Simulation summary

formula  symmetry  functional  occupation n_4p per Ga atom  occupied Ga 4p band centre relative to E_F [eV]
Ga4Rh2NiSr  R-3m, #166  r2SCAN meta-GGA  2.2  -3.44